HSEsol run on ZrMoNiSi3 (Amm2) finished: lowest Γ-point phonon frequency excluding acoustic modes (imaginary reported as negative) = 149.0 cm-1
HSE06 run on NiAs-type PtSn, +1.6% (11-20) biaxial strain, out-of-plane dimension fixed finished: lowest Γ-point phonon frequency excluding acoustic modes (imaginary reported as negative) = 70.21 cm-1
EAM (force field) run on ZrAuAl2 (P4/mmm) (remark: doubtful: it relaxed to a cell whose proportions differ from the given one's by over 8%) finished: lowest Γ-point phonon frequency excluding acoustic modes (imaginary reported as negative) = 69.60 cm-1
PBEsol run on InGa4P4Sb (R3m) finished: lowest Γ-point phonon frequency excluding acoustic modes (imaginary reported as negative) = 36.41 cm-1